{"formula": "monoclinic hafnium oxide", "sg": "P21/c, no. 14", "case": "substitutional titanium on the hafnium site, charge -1, spin 1/2, about C1 symmetry, nucleus: Hf with 7 O at 2.05 to 2.26 Å, 3.4 Å from the atom with the most spin", "xc": "PBEsol on HSE06 geometries", "Voronoi spin population of the atom [electrons]": 0.006}
{"formula": "hydroxylated (101) surface of α-cristobalite SiO2, 4.9 OH nm⁻², all single silanols", "case": "reaction O-Hf(OMe)3* + H2O + H2O → O-Hf(OH)(OMe)2* + MeOH + H2O (co-reactant's ligand exchange; following O-H* + Hf(OMe)4 → O-Hf(OMe)3* + MeOH; the grafted Hf is bonded to one O and one OH of the surface), 1.63 nm² cell", "xc": "transition-state theory on r²SCAN+rVV10", "remark": "this method missed its lab check on barriers; a lower path may exist; the products lie above the transition state", "base-10 logarithm of the rate constant (s⁻¹) at 100 °C, with the adsorbed state as the initial state": 7.5, "base-10 logarithm of the rate constant (s⁻¹) at 200 °C, with the adsorbed state as the initial state": 8.6, "base-10 logarithm of the rate constant (s⁻¹) at 300 °C, with the adsorbed state as the initial state": 9.4, "base-10 logarithm of the rate constant (s⁻¹) at 400 °C, with the adsorbed state as the initial state": 9.9}
{"formula": "Ir(111) (clean surface)", "case": "Zn atom (in C2H5Zn; bonded to C, and to 3 Ir of the surface) of reacted ZnEt2 (split into C2H5Zn (on Ir) and C2H5 (on Ir)), coverage 0.98 per nm²", "xc": "r²SCAN ΔSCF on r²SCAN+rVV10 geometries", "remark": "not checked against measurements; other products may be lower", "core-level Zn 2p3/2 binding-energy shift (relative to Zn bonded to 2 C in gaseous ZnEt2, after adding the adsorbate-free surface's work function) [eV]": -2.13, "initial-state part of the Zn 2p3/2 shift (relative to Zn bonded to 2 C in gaseous ZnEt2, after adding the adsorbate-free surface's work function) [eV]": 0.89, "final-state (screening) part of the Zn 2p3/2 shift (relative to Zn bonded to 2 C in gaseous ZnEt2, after adding the adsorbate-free surface's work function) [eV]": -3.02}
{"formula": "short-circuited metal-ferroelectric-metal capacitor of P4mm PbTiO3(001) with SrO-terminated SrRuO3(001) as the metal", "case": "17 cation planes thick, ending in TiO2, at -1% biaxial strain, cubic perovskite SrRuO3 strained to fit the film, abrupt single-domain model, planes counted from the interface that the polarization points away from", "xc": "r²SCAN+rVV10", "remark": "not checked against measurements", "polar cation–anion off-centring along the film normal in cation layer 1 [Å]": 0.23, "polar cation–anion off-centring along the film normal in cation layer 2 [Å]": 0.23, "polar cation–anion off-centring along the film normal in cation layer 3 [Å]": 0.21, "polar cation–anion off-centring along the film normal in cation layer 4 [Å]": 0.23, "polar cation–anion off-centring along the film normal in cation layer 5 [Å]": 0.21, "polar cation–anion off-centring along the film normal in cation layer 6 [Å]": 0.23}
{"formula": "SiI3CH2CHCH2(ads) → CH2CHCH2(ads) + SiI3(ads) on IrSi(011) with Si termination, axes b < a < c", "xc": "RPBE//rev-vdW-DF2", "remark": "the reactant is unbound in this method, so this means little", "energy barrier for the surface reaction from the adsorbed initial state [eV]": 0.72}
{"formula": "an SnS-type monolayer of SnS", "case": "uniform polarization reversal at fixed lattice, s is the path length over all atoms", "xc": "r²SCAN+rVV10", "remark": "not checked against measurements", "energy change from the start of the path to s = 0.14 Å [meV per 4-atom cell]": 20.5, "energy change from the start of the path to s = 0.3 Å [meV per 4-atom cell]": 75.1, "energy change from the start of the path to s = 0.46 Å [meV per 4-atom cell]": 95.3, "energy change from the start of the path to s = 0.59 Å [meV per 4-atom cell]": 85.5, "energy change from the start of the path to s = 0.75 Å [meV per 4-atom cell]": 73.6}
{"formula": "gas-phase ligand exchange Pt(CH3)3Cp + AlH3 → PtH(CH3)3 + AlH2Cp", "xc": "ωB97X-D3(BJ)", "remark": "a species has a lower, rearranged form", "entropy change of the reaction at 298 K and 1 bar [J/(mol K)]": 35.7, "ZPE contribution to the enthalpy of reaction [kJ/mol]": 1.3}
{"formula": "tetragonal HfO2:La,Mo (P42/nmc, 12.5% La and 6.25% Mo relative to all cations)", "case": "stress-free, one quasi-random Hf26La4Mo2O64 cell", "xc": "r²SCAN+rVV10", "remark": "not checked against measurements; the tetragonal cell is distorted, and is tetragonal only on average", "theoretical band gap (counting any defect levels) [eV]": 2.60}
{"formula": "hydrogen-passivated (2×1) reconstruction of the silicon (001) surface, outside the reaction site", "case": "reaction Cl* + H* → HCl(g) (recombinative desorption) with one atom from each of two neighbouring top atoms that aren't dimerised (SiH-Cl and SiH-H), 2.36 nm² cell", "xc": "ωB97M-V//r²SCAN+rVV10", "remark": "r2SCAN+rVV10 missed its lab check on barriers; a lower path may exist", "energy barrier [eV]": 2.37, "reverse reaction barrier relative to the adsorbed product state [eV]": 1.50}
{"formula": "wurtzite GaN with Gd on 33.3% of the cation sites", "case": "stress-free, one quasi-random Ga32Gd16N48 cell", "xc": "LDA", "remark": "not checked against measurements", "clamped static relative permittivity perpendicular to the c axis": 12.24, "static dielectric constant parallel to c at constant strain, ε_∥^S": 15.30}
{"formula": "the reaction BHCl* → BCl* + H* on Mo(321)", "xc": "harmonic transition-state theory on rev-vdW-DF2", "remark": "this method missed its lab check on barriers", "lg(k_fwd/s⁻¹) at 200 °C": 10.3, "lg(k_fwd/s⁻¹) at 300 °C": 10.7, "lg(k_fwd/s⁻¹) at 400 °C": 11.1, "log10 of the backward rate constant in site⁻¹ s⁻¹ at 300 °C and unit coverages": 5.2}
{"formula": "reaction Sc(Me-amd)Cp2* + H* → ScCp2* + HMe-amd* on Al/Sc-terminated Al3Sc(111)", "case": "HMe-amd: N,N'-dimethylacetamidine, Me-amd: N,N'-dimethylacetamidinate", "xc": "harmonic transition-state theory on optB88-vdW//rev-vdW-DF2", "remark": "the same calculation in rev-vdW-DF2 missed its lab check on barriers; only an estimate, as no saddle converged", "log10(k_f/s⁻¹) at 200 °C, per site at unit coverages": -15.4, "log10(k_f/s⁻¹) at 300 °C, per site at unit coverages": -10.4, "log10(k_f/s⁻¹) at 400 °C, per site at unit coverages": -6.9, "log10 of the backward rate constant in site⁻¹ s⁻¹ at 300 °C and unit coverages": -6.0}